Simulation summary

With r2SCAN, we obtain for tetragonal BaMn₃Co₈Sn₅ (P4/mmm) (remark: the magnetic order is undecided) a max. atomic moment of 3.39 μB, a saturation magnetisation μ_0M_s of 0.00 T, a spin polarization ratio at the Fermi energy (absolute value) of 0.00 % and a ferromagnetic stabilization energy relative to the lowest competing magnetic order of -1 meV per magnetic atom. Calculations on hexagonal Ba₅Ta₄O₁₅ (P6₃mc) (ion: Cu, by: interstitial, directions: 1) with a learned potential (on structures that it relaxed and DFT didn't) yield a MLFF-predicted migration energy Em of Cu_i along the easiest route of 2.32 eV. With r2SCAN, we obtain for monoclinic K₃Cu₂Au₁₁ (C2/m) a bulk elastic modulus of 83 GPa. With r²SCAN+rVV10, we obtain for BaLaPdAu (Pmmn) a crystal density of 8.37 g/cc, an E_compound − E_competing phases of 38 meV/atom, a crystal binding energy relative to isolated atoms of 4.43 eV atom⁻¹ and a N(EF) of 0.62 per eV per atom. With r²SCAN+rVV10, we obtain for the (010) face of monoclinic Hg₂ScIn₃Sn₂S₁₂ (C2/m) a γ_surf of 0.76 J/m². Calculations on the (100) face of orthorhombic Li₃I₂Br (Cmc2₁) with r²SCAN+rVV10 yield an IP of 7.10 eV. Calculations on cubic WMnCo₂ (Fm3̄m) with r2SCAN yield a magnetic moment of 1.67 Bohr magnetons per atom. With r2SCAN, we obtain for orthorhombic Li₄MgPd₄Al (Cmmm) a shear modulus of 32 GPa and an elastic modulus (E) of 77 GPa. Calculations on trigonal Bi₂Pt₂AuTe₄ (P3̄m1) with r²SCAN+D4 yield a bulk elastic modulus of 60 GPa. With the study of doping limits (r²SCAN, against HSE06's band edges), we obtain for tetragonal MgGa₃GeP₅ (I4̄2d) a p-type Fermi-level pinning energy above the valence-band maximum of 0.99 eV, an n-type pinning energy below the CBM of 0.83 eV and a lower of the n-type and p-type doping limits of 0.83 eV. In experiments on SiO2 (crII), the formation enthalpy is -910.7 kJ/mol (298.15 K, crystalline, low-temperature phase). Calculations on monoclinic silica (SiO₂) (P2/m) with r²SCAN+rVV10 yield an E_f of -3.02 eV atom⁻¹. With r2SCAN, we obtain for monoclinic Ag₂₃PbTcSb₇O₃₂ (C2) (remark: the magnetic order is undecided) a magnetic moment of 0.05 Bohr magnetons per atom. With r2SCAN, we obtain for monoclinic Rb₂Hf₅TaN₉ (Cm) a cell volume per atom of 15.2 A^3/atom. With r²SCAN+rVV10, we obtain for orthorhombic GeAs₂O₇ (Pnn2) a cell volume per atom of 12.7 A^3/atom. Calculations on rhombohedral Ge₆Si₆₅Sb₄ (R3) with HSE06 yield an E_f of 0.04 eV atom⁻¹. Calculations on Sc2Cr3O12 (R-3) with r²SCAN+rVV10 yield an E_f of -2.42 eV atom⁻¹. Calculations on Sc3Ni (Pnma) with r2SCAN yield an E_f of -0.26 eV atom⁻¹. With r2SCAN, we obtain for tetragonal CaBe₈N₆ (I4̄) a cell volume per atom of 7.8 A^3/atom. Calculations on tetragonal La₂ZnO₄ (I4/mmm) with r²SCAN+rVV10 yield a crystal density of 7.05 g/cc, an E_compound − E_competing phases of 59 meV/atom and a crystal binding energy relative to isolated atoms of 6.15 eV atom⁻¹. Calculations on BaCe(O2)3 (Pm-3) with HSE06 yield a calculated Eg (direct) of 2.38 eV and a calculated band gap in the presence of spin-orbit coupling of 2.30 eV. With HSE06, we obtain for rhombohedral LiSbS₂ (R3̄) a calculated Eg (direct) of 2.32 eV, a calculated band gap in the presence of spin-orbit coupling of 1.87 eV, a crystal density of 3.61 g/cc and an E_compound − E_competing phases of 17 meV/atom. Calculations on monoclinic Y₂HfN₃ (C2/m) with r2SCAN yield a surface energy γ of the lowest-energy face in its most stable termination of 1.31 J/m² and a work function of the most stable termination of the lowest-energy surface of 1.58 eV. With r²SCAN+rVV10, we obtain for cubic LiCaSb (F4̄3m) a crystal density of 3.82 g/cc, an E_compound − E_competing phases of 176 meV/atom and a crystal binding energy relative to isolated atoms of 3.15 eV atom⁻¹. Calculations on La5Y3O12 (I213) with HSE06 yield a calculated E_gap of 5.15 eV.